First-principles data

## OH on fluorinated MgO(111) (13.1 bridging F/nm²), coverage 1.09 per nm², intact
RPBE-D3//r²SCAN+rVV10 results
remark: not checked against measurements
electronic adsorption energy ΔE_ads, exothermic negative: -0.13 eV

## non-crystalline In-Zn oxide of metal composition In:Zn = 1:3, O atom (bonded to 4 Zn; 1.87 Å from the defect) at an O vacancy (charge +2; the missing O was bonded to 4 Zn; nearest metals Zn at 1.5 Å, Zn at 1.9 Å, Zn at 2.8 Å, Zn at 2.9 Å and Zn at 3.0 Å)
HSE06 on r²SCAN geometries results
remark: such values missed their lab check; a learned potential made the glass; includes a lasting rearrangement of the glass
¹⁷O C_Q: -2.39 MHz

## formation of Hhfac* and NH2NH* from hfac* and N2H4* on Rh(100), Hhfac: hexafluoroacetylacetone (enol), hfac: hexafluoroacetylacetonate
harmonic transition-state theory on optB88-vdW//rev-vdW-DF2 results
remark: the same calculation in rev-vdW-DF2 missed its lab check on barriers; a lower minimum lies just before the saddle
log10 k_fwd (s⁻¹ per site, unit coverages) at 200 °C: 12.0
log10 k_fwd (s⁻¹ per site, unit coverages) at 300 °C: 12.0
log10 k_fwd (s⁻¹ per site, unit coverages) at 400 °C: 12.1

## anatase TiO2(101) fluorinated to 5.2 terminal and 5.2 bridging F per nm², O atom (bonded to H and C, and to Ti of the surface; donating an H bond to F) of intact adsorbed EtOH, coverage 0.86 per nm²
r²SCAN+rVV10 results
internuclear distance of the oxygen-hydrogen bond: 0.98 Å
internuclear distance of the oxygen-carbon bond: 1.46 Å
r(O_ads–Ti_surf): 2.16 Å
d(H···F) of the donated H-bond: 1.77 Å
vertical offset Δz from the highest non-H atom of the pre-adsorption surface: 0.1 Å

## an extra F atom in amorphous Ru72B28, in one cell, at the most stable site, with nearby atoms Ru 2.18, Ru 2.23, Ru 2.27, B 2.44, Ru 2.70, Ru 2.74, Ru 2.75 Å away
r²SCAN results
remark: a most stable site has a host atom moved to another place, and a lower one may have been missed; a learned potential made the glass
vibrational frequency ν_min of F (lowest of 3 modes, fixed host): 167 cm-1
vibrational wavenumber of F in the frozen host (intermediate of three modes): 239 cm-1
vibration frequency of the stiffest of the three fluorine modes in a static host: 311 cm-1

## non-crystalline Ga-Zn oxide of metal composition Ga:Zn = 5:1, O atom (bonded to 3 Ga; 3.12 Å from the defect) at an O vacancy holding one H (charge +1; as H on metal; the missing O was bonded to 3 Ga; nearest metals Ga at 1.6 Å, Ga at 2.0 Å, Ga at 3.0 Å, Ga at 3.1 Å and Zn at 3.3 Å)
r²SCAN results
remark: not checked against measurements; a learned potential made the glass; includes a lasting rearrangement of the glass; without the cell's charged background, about 0.2 eV higher per unit of positive charge; with the core hole its sign may differ
O 1s binding energy shift in the initial-state approximation, relative to the O mean in the pristine film: 0.51 eV
initial-state O 1s core-level shift (CLS) from the same atom's binding energy in the pristine structure: -0.43 eV

## alpha-quartz SiO2 (P3221), Al on Si's site next to C on Si's site, net spin 1 μB at charge 0 and 0 μB at charge -1
HSE results
(0/-) acceptor level above the valence band: 2.04 eV
(0/-) acceptor level below the conduction band: 5.78 eV

## a regular Si-Si bond near the interface of SiO2 on Si0.75Ge0.25(001) strained to Si, 1.5 Å into the Si0.75Ge0.25 from interface 1, total charge 0, reaction: Si-Si + H2O → Si-OH + H-Si
HSE results
remark: one path at one site in one model; a route with other bond changes is lower; more than one step, with one saddle converged; HSE06 and r2SCAN have different tops; not checked against measurements
transition-state energy, ETS, with the bare neutral site and H2O in the gas phase as the energy zero: 2.89 eV

## ordered Hf0.5Zr0.5O2 (#7), aluminum–vacancy complex (Al_Zr–V_O), polar orthorhombic phase, Hf and Zr in alternate (001) planes, charge 0, spin 1/2, on the O site with 2 Hf and 2 Zr at a mean 2.19 Å, about C1 symmetry, nucleus: Hf with 6 O at 2.03 to 2.25 Å, 3.44 Å from the atom with the most spin
HSE results
local spin population from Voronoi analysis: 0.126 electrons
l = 0 projected spin population in the atom's PAW sphere: 0.001 electrons
p-orbital spin population in the atom's PAW sphere: 0.004 electrons
d contribution to the site's PAW-sphere spin magnetisation: 0.061 electrons

## 2H-MoS2 (#194), nitrogen–oxygen complex (N_S–O_S), 2H polytype, at the measured lattice, charge -1, C3v symmetry
RPBE results
average N–Mo bond length over 3 bonds to the defect N: 2.030 Å
average O–Mo bond length over 3 bonds to the defect O: 2.094 Å

## WSi2, step edge parallel to [1-10] between (110) terraces, C11b structure, unreconstructed, one layer high
GGA-PBEsol results
remark: not checked against measurements; not converged with the slab's thickness or the k-mesh; the unreconstructed terrace may be unstable against steps; not resolved from the numerical error
inverse-square step repulsion constant A (A/w² contribution to the step energy per length at separation w): -625 meV Å

## zinc-blende InP (F-43m), interstitial P, net spin 0 μB at charge +3 and 1 μB at charge +2
HSE06 + one-dimensional multiphonon theory results
remark: one charge is never the lowest (negative U); one vibration describes it poorly; from an extrapolated curve; other routes probably dominate; depends on where the coupling is taken; such values missed their lab check badly, and real capture can be far faster
direct multiphonon electron capture cross-section at 300 K, charge state +3: 5.4e-16 cm²
direct multiphonon electron capture cross-section at 150 K, charge state +3: 2.2e-16 cm²
direct multiphonon electron capture cross-section at 450 K, charge state +3: 1e-15 cm²
electron capture coefficient Cn at 300 K by direct multiphonon capture, initial charge state +3: 2.2e-08 cm³/s
local Arrhenius activation energy of the electron-capture cross-section σn at about 300 K, trap charge +3 before capture: 0.04 eV

## Pt(CH3)2(CO)2* dissociation into Pt(CH3)(CO)2* and CH3* on Pt(111)
harmonic transition-state theory on RPBE//rev-vdW-DF2 results
base-10 logarithm of the forward reaction rate constant in s⁻¹ at 200 °C: 2.6
base-10 logarithm of the forward reaction rate constant in s⁻¹ at 300 °C: 4.4
base-10 logarithm of the forward reaction rate constant in s⁻¹ at 400 °C: 5.6
log10 of the reactive sticking probability at 300 °C: -4.7

## diamond cubic Si (#227), substitutional nitrogen atom (N_Si), charge -1, N relaxed off the site
HSE06 (partly with r²SCAN force constants) + T-matrix results
remark: not checked against measurements; from a small supercell, whose images affect the defect strongly
ν_res, lowest resonant scattering frequency of phonons, sharp or broad, from phase shifts: 3.0 THz

## adsorbate-free cubic-phase TaN(100) with structural distortion, surface Ta atom (bonded to 5 N, and to Cl of the adsorbate; 0.6 Å below the adsorbate-free surface's top heavy atom) beside intact adsorbed AlMe2Cl, coverage 0.65 per nm²
PBEsol ΔSCF on r²SCAN+rVV10 geometries results
remark: its lab check passed, but had no case like this; the thin slab distorts; the surface is metastable, as it has a lower form; the slab is probably too thin, so it may be 0.4 eV off; its calibration, in a metal, may not carry over
Ta 4f7/2 core-level binding energy relative to EF (calibrated against one experimental peak): 23.75 eV

## ordered Ga0.125Al0.875N (#8), boron replacing gallium (B_Ga), an ordered alloy
HSE results
shortest B–N bond length, q = +1: 1.53 Å
distance of the B atom from the lattice site, charge +1: 0.49 Å

## non-crystalline Ga-Zn oxide of metal composition Ga:Zn = 1:1, O atom (neighbours Ga at 1.88 Å (which has 5 O), Ga at 1.89 Å (4 O), Zn at 1.95 Å (5 O), Zn at 2.47 Å (5 O)), defect-free, quenched sample 7
r²SCAN ΔSCF results
remark: not checked against measurements; a learned potential made the glass
O 1s chemical shift in binding energy, referenced to the average of all O sites in the defect-free film: -0.40 eV

## monoclinic HfO2 (#14), lutetium–tin complex (Lu_Hf–Sn_Hf), charge +1, spin 1, about C1 symmetry, nucleus: O with 2 Hf at 2.12 to 2.21 Å and 1 Lu at 2.23 Å, with the most spin
PBEsol on HSE06 geometries results
¹⁷O Fermi contact term: -8.66 MHz
anisotropic ¹⁷O hyperfine coupling constant b (A∥ = a + 2b): -33.3 MHz
CQ(¹⁷O): -7.14 MHz
local spin population from Voronoi analysis: 0.462 electrons

## hydrolytic cleavage of the silicon–nitrogen bond of the SiCN model compound SiF3-N(CH3)2 by H3O⁺ in aqueous acid, 3 further explicit waters, etchant at 1 mol/L, associative path
B3LYP-D4/C-PCM results
remark: this method missed its lab check; ωB97M-V's Si-N barriers are far below those from measured etch rates
G(top) − G(bottom) at 25 °C for the two points that set the ωB97M-V barrier: 50.9 kJ/mol

## aqueous NH2O⁻ cleavage of the Si-As bond of the SiH2(OH)-AsH2 cluster, a model of arsenic-doped silicon, 3 further explicit waters, etchant at 1 mol/L, associative path
ωB97M-V/SMD//B3LYP-D4 results
remark: this method missed its lab check
in vacuo electronic energy contribution to the free energy of activation at 25 °C: 22.1 kJ/mol
implicit-solvent correction to the activation free energy at 25 °C: 8.6 kJ/mol
contribution of the zero-point energy change to the free energy of activation at 25 °C: -1.9 kJ/mol
thermal enthalpy contribution to the Gibbs free energy of activation at 25 °C: -3.4 kJ/mol
entropic contribution (−TΔS‡) to the Gibbs free energy of activation at 25 °C: 8.9 kJ/mol

## wurtzite AlN, oxygen–oxygen complex (O_N–O_N), charge -1, spin 1/2, about C1 symmetry, nucleus: N with 4 Al at 1.87 to 1.93 Å, 1.93 Å from the atom with the most spin
PBEsol on HSE06 geometries results
remark: this charge is never the stable one
¹⁴N Fermi contact hyperfine constant: 28.6 MHz
axial part b of the ¹⁴N hyperfine interaction (A∥ = a_iso + 2b): 1.61 MHz
¹⁴N quadrupole coupling constant e²qQ/h: 0.20 MHz
local spin population from Voronoi analysis: 0.046 electrons

## wurtzite GaN (P63mc), Li on Ga's site next to interstitial Li, charge +1, spin 1, about Cs symmetry, nucleus: Ga with 4 N at 1.91 to 2.00 Å and 1 Li at 2.48 Å, 2.0 Å from the atom with the most spin
DD-PBE0 on HSE06 geometries results
remark: the isotropic part lacks core polarization
Fermi contact term for ⁶⁹Ga: -45.1 MHz
Ga-69 dipolar hyperfine constant A_dip (A∥ = A_iso + 2A_dip): 1.45 MHz

## non-crystalline In-Ga oxide of metal composition In:Ga = 1:5, O atom (bonded to 1 In and 2 Ga; 3.97 Å from the defect) at interstitial H (charge -1; as H on metal; nearest metals Ga at 1.7 Å, In at 1.8 Å, Ga at 2.3 Å, In at 2.8 Å and Ga at 3.6 Å)
r²SCAN results
remark: not checked against measurements; a learned potential made the glass; usually not the lowest form at this charge; without the cell's charged background, about 0.2 eV higher per unit of positive charge; with the core hole its sign may differ
O 1s binding energy shift in the initial-state approximation, relative to the O mean in the pristine film: 0.55 eV
initial-state O 1s core-level shift (CLS) from the same atom's binding energy in the pristine structure: -0.27 eV

## non-crystalline In-Zn oxide of metal composition In:Zn = 5:1, O atom (bonded to 4 In; 3.52 Å from the defect) at an O vacancy holding one H (charge -1; as H on metal; the missing O was bonded to 3 In; nearest metals In at 1.7 Å, In at 1.9 Å, In at 2.3 Å, Zn at 3.0 Å and In at 3.8 Å)
r²SCAN results
remark: such values missed their lab check; a learned potential made the glass; it may ionize in a larger cell; metals trap two of the electrons, and in HSE06 such forms are almost never as stable as charge +1
¹⁷O C_Q: -2.01 MHz
electric field gradient asymmetry parameter: 0.81